Computed values

MgGa2SnN4 (Pmm2) was studied in PBEsol, where its median of the optical transition energies equals 5.789 eV and its energy difference ΔE with respect to the I-42m ordered configuration equals 42.22 meV atom⁻¹.

tin disulfide (SnS2) (R-3m) was studied in r2SCAN+D3(BJ), where its C33 equals 29.66 GPa, its C44 equals 8.74 GPa and its polycrystalline Poisson's ratio ν (Hill average) equals 0.239.